Computed values

cubic BaCl2 (Fm-3m) by PBE+D3(BJ) => mean electron effective mass 0.33 m_e